DFT results

| Crystal | System | Theory | Remark | Result |
|---|---|---|---|---|
| C54 TiSi₂(001)/TiSi₂(001) interface with 11.9 C atoms/nm² | order: bottom to top, close-packed rows: parallel, axis convention: a < b < c | DFT (r2SCAN) | an idealized interface; a lower structure may exist | mean Bader charge of the interlayer's C atoms -2.63 e; shortest C-Si distance 1.81 Å; shortest C-Ti distance 2.27 Å |
| Si(100)-(2×1), with one H on each dimer atom | reaction Si-H* + Hacac → Si-acac* + H2 (Hacac = acetylacetone (enol)), 1.18 nm² cell, gas at 10 Pa | transition-state theory on optB88-vdW//r2SCAN+rVV10 | r2SCAN+rVV10 missed its lab check on sticking probabilities; a higher saddle may lie on the way | log10 of the net rate per site in s⁻¹, ignoring competing reactions (150 °C) -9.4; log10 of the net rate per site in s⁻¹, ignoring competing reactions (250 °C) -7.7; log10 of the net rate per site in s⁻¹, ignoring competing reactions (350 °C) -6.5; log10 of the net rate per site in s⁻¹, ignoring competing reactions (450 °C) -5.7 |
| MoF₆* → MoF₅* + F* on Mo(110) precovered with 7.1 F/nm² | periodic surface cell of 1.12 square nanometres | optB88-vdW//rev-vdW-DF2 | this method puts whole depositions too far uphill; the layer rearranges into a higher form than its reference, and a lower one may exist; an adsorbed state may be short-lived; it may split as it lands | reaction energy (each species adsorbed separately) -1.47 eV |
| gas-phase reaction [AlCl2(SMe)]2 → 2 AlCl2(SMe) | - | ωB97M-V//PBE0-D3(BJ) | not checked against measurements | dissociation enthalpy at 298 K 202.8 kJ/mol; Gibbs energy of reaction at 298 K and 1 bar 142 kJ/mol; Gibbs energy of reaction at 500 K and 1 bar 101 kJ/mol; Gibbs energy of reaction at 700 K and 1 bar 62 kJ/mol |
| Ge(110), with one H on each top Ge atom | etch step (*Ge)(*GeH)2GeH + HF(g) → (*Ge)(*GeH)GeHF + *GeH2 (HF breaking the Ge-Ge chain bond), 1.36 nm² cell | transition-state theory on rev-vdW-DF2//r2SCAN+rVV10 | r2SCAN+rVV10 missed its lab check on barriers | log10 of the rate of crossing the barrier in s⁻¹ (from the gas at 1 Torr, per free site, 25 °C) -23.5; log10 of the rate of crossing the barrier in s⁻¹ (from the gas at 1 Torr, per free site, 250 °C) -11.9; log10 of the rate of crossing the barrier in s⁻¹ (from the gas at 1 Torr, per free site, 600 °C) -5.7; log10 of the rate constant of crossing the barrier in s⁻¹ (from the adsorbed state, 25 °C) -16.6 |
| first transition state in the aqueous cleavage of the Ge-N bond of Ge(OH)3-NHGeH3 (a cluster model of germanium oxynitride) by HCl | 3 further explicit waters, etchant at 1 mol/L, its parts already together, associative path; at this point: Ge-Cl forms | ωB97M-V/SMD//B3LYP-D4 | - | Ge-N Wiberg bond order (bond to the leaving group) 0.61; intrinsic atomic orbital charge on the central Ge 1.67 e; intrinsic atomic orbital charge on the leaving N -0.86 e; Ge-Cl Wiberg bond order (forming bond) 0.23 |
| bare, step-free Fe₂P-type Pd₂Si(101̄0) surface with Pd as the terminating layer | as-cut spacing of 0.34 Å from the top layer to the (Si) layer below, primitive surface cell | LAK + Boltzmann transport | the same calculation in r2SCAN missed its lab check on pure metals | diffuseness 1 - p of electron scattering (share of drift momentum lost, 0 if specular) 0.384; added resistivity times thickness per surface of a thick film (averaged over current directions) 11.64 μΩ cm nm; added resistivity times thickness per surface of a thick film (current along [0001]) 6.08 μΩ cm nm; added resistivity times thickness per surface of a thick film (current along [1-210]) 17.12 μΩ cm nm; diffuseness 1 - p of electron scattering (share of drift momentum lost, 0 if specular) (before relaxation) 0.369; added resistivity times thickness per surface of a thick film (if it were fully diffuse) 30.28 μΩ cm nm |
| beta-Ga₂O₃ (C2/m) containing 1.6×10²¹ niobium atoms per cubic centimeter in place of 4.17% of its gallium atoms | r2SCAN cell dimensions of the dopant-free crystal, periodic neutral dopants on 6-coordinate sites with O ligands, local point group m, spin-orbit effects excluded | TASK on r2SCAN geometries | not checked against measurements; dopant states pin the Fermi level, so the carrier count is an estimate | magnetic moment per dopant 1.84 μB; magnetic moment on Nb 1.47 μB; magnetic moment on Nb's neighbors -0.08 μB |
| gaseous MoCl(PMe3)2⁻ | triplet, anion of: chlorobis(trimethylphosphine)molybdenum | ωB97X-D3(BJ) | - | Hirshfeld charge on the Mo atom -0.06 e; Hirshfeld charge on the Cl atom -0.45 e; least positive Hirshfeld charge on one trimethylphosphine ligand -0.31 e; most positive Hirshfeld charge on one trimethylphosphine ligand -0.17 e; Hirshfeld spin population on the Mo atom 1.73; Hirshfeld spin population on the Cl atom 0.04 |
| MoF₆ adsorbed on the Mo-precovered (19.4 nm⁻²), Si-terminated (112) surface of tetragonal MoSi₂ | periodic surface cell of 1.24 square nanometres | rev-vdW-DF2 | this method missed its lab check on clean surfaces; the surface itself rearranges; the layer rearranges into a lower form than its reference; an adsorbed state may be short-lived; a ligand has nearly left the adsorbed molecule; it binds differently on the clean surface | change in adsorption energy from the clean surface (positive if weaker) -2.89 eV |
| rock-salt phase of Al₀.₇₅Sc₀.₂₅N containing 2.08 at.% Zn (cation basis) and 2.08 at.% O (anion basis) | zero pressure, one Al₃₅Sc₁₂ZnN₄₇O SQS | DFT (r2SCAN) | not checked against measurements | lattice constant a 4.181 Å |
| amorphous TiO2 with 4.1 OH per nm² | reaction [C4H9O3P]H* + MoCl5 → [C4H9O3P]MoCl4* + HCl at a full inhibitor layer of butylphosphonic acid (bound by BuPO3H2 + OH* → PC4H10O3* + H2O; 3.4 per nm²), less one molecule per cell,, 1.46 nm² cell | r2SCAN+rVV10 | not checked against measurements; from a constrained structure, not a true saddle; one patch of a glass that a learned potential made; the products lie above the transition state; the reference layer relaxed to a lower form | transition-state energy (relative to the separated reactants) -0.60 eV |